Simulation summary

[hybrid DFT (HSE06)] LiPbNpBr6 (No. 163): calculated Eg (direct) = 3.40 eV
[DFT (r2SCAN)] Ti2Fe4Al3 (No. 164): Ti magnetic moment = -0.09 Bohr magnetons
[r2SCAN+U] CeBi2O4Te (No. 123): net spin magnetic moment including spin–orbit interaction = 0.02 μB per formula unit
[hybrid DFT (HSE06)] TlCoF3 (Pm-3m): calculated energy gap = 4.76 eV
[DFT (r2SCAN)] V2Ni3Ru (No. 65), 99Ru Mössbauer parameters: isomeric shift of ruthenium referred to Ru metal = 0.12 mm/s, Ru quadrupole coupling constant = -0.38 mm/s, zz component of the Ru electric-field-gradient tensor in its principal axis system = -4.96 ×10²¹ V/m², Ru quadrupolar asymmetry parameter ηQ = 0.06
[r2SCAN+rVV10 shifted to the HSE06 gap] Rb2TaCl4F2 (No. 12): refractive index n at 6° from [100] (λ = 589 nm) = 1.64, refractive index at 589 nm for light polarized along b = 1.76, 589 nm index of refraction with vibration direction nearly normal to (001) = 1.76
[DFT (r2SCAN)] CsTl2CdF5 (No. 71): calculated smallest direct gap including spin–orbit coupling (SOC) = 3.66 eV
[DFT (r2SCAN)] Rh2InSn (No. 139): atomic volume = 16.7 Å³ per atom
[DFT (r2SCAN)] Ba2Mg4SnGe3 (No. 115): mean atoms-in-molecules (AIM) basin volume for Ba = 28.7 Å3, mean atoms-in-molecules (AIM) basin volume for Mg = 7.8 Å3, mean atoms-in-molecules (AIM) basin volume for Sn = 40.0 Å3, mean atoms-in-molecules (AIM) basin volume for Ge = 42.9 Å3
[r2SCAN+U] Mn2TeO6 (Pbcm): 2p-projected electron count per O site in the occupied bands = 5.0, DOS-weighted average of E − E_VBM over occupied O 2p states = -4.08 eV
[DFT (r2SCAN)] Co6ZnAs4 (No. 187): average Bader charge of Co = 0.15 e, average Bader charge of Zn = 0.66 e, average Bader charge of As = -0.39 e
[r2SCAN+rVV10] Rb3Cr2NpSe6 (No. 12): E_VBM − E_VBM(opposite spin) = 1.10 eV, energy separation between the spin-up and spin-down conduction band minima = 0.70 eV
[DFT (r2SCAN)] Ba2Rh5Ge4 (No. 69): bulk modulus B = 106 GPa
[DFT (r2SCAN)] Ba3Pd4In2 (C2/m): interband part of Im ε(ω) at a photon energy of 0.5 eV = 63, interband part of Im ε(ω) at a photon energy of 0.75 eV = 42, interband part of Im ε(ω) at a photon energy of 1 eV = 30, interband part of Im ε(ω) at a photon energy of 1.25 eV = 20, interband part of Im ε(ω) at a photon energy of 1.5 eV = 15, interband part of Im ε(ω) at a photon energy of 2 eV = 12
[DFT (r2SCAN)] ScMgPd2Ga2 (No. 164): real part of the dielectric function at 633 nm = -8.2, imaginary part of the dielectric function at 633 nm = 12
[r2SCAN+rVV10 shifted to the HSE06 gap] PtTeCl2 (No. 2): calculated onset–gap separation (E_onset − E_gap) = 0.15 eV, lowest photon energy with direct absorption coefficient α_dir ≥ 10 μm⁻¹ = 2.39 eV, optical absorption coefficient for vertical transitions at a wavelength of 589 nm = 1.5 per μm, maximum theoretical PV efficiency for a 0.5-micrometer-thick absorber (direct absorption only) = 20.8 %
[r2SCAN+rVV10] Tl3TbEr2Se6 (No. 12): enthalpy of formation = -1.60 eV per atom
[r2SCAN+rVV10 shifted to the HSE06 gap] Y2Sc4Se9 (No. 165): calculated onset–gap separation (E_onset − E_gap) = 0.18 eV, lowest photon energy with direct absorption coefficient α_dir ≥ 10 μm⁻¹ = 2.78 eV, optical absorption coefficient for vertical transitions at a wavelength of 589 nm = 0.00 per μm, maximum theoretical PV efficiency for a 0.5-micrometer-thick absorber (direct absorption only) = 12.4 %
[r2SCAN+rVV10] C6H18CaN2O7 (No. 15): effective mass of holes in the b direction = 1.4 m0, hole effective mass along a direction 13° from [10−1] = 14 m0
[DFT (r2SCAN)] TaMnB2 (Pnma): mean atoms-in-molecules (AIM) basin volume for Ta = 12.0 Å3, mean atoms-in-molecules (AIM) basin volume for Mn = 9.7 Å3, mean atoms-in-molecules (AIM) basin volume for B = 8.7 Å3
[DFT (r2SCAN)] MgZnW2N4 (No. 164): bulk modulus B = 284 GPa
[DFT (r2SCAN)] LaCrMnC2 (No. 119): zz component of the C electric-field-gradient tensor in its principal axis system = -0.79 ×10²¹ V/m², C quadrupolar asymmetry parameter ηQ = 0.83
[DFT (r2SCAN)] Sc3TiCo2 (No. 63): DOS at EF = 0.66 per eV per atom
[DFT (r2SCAN)] CaMg6In4 (No. 187): Mg–In nearest-neighbor distance = 2.88 angstrom, Ca–In nearest-neighbor distance = 3.63 angstrom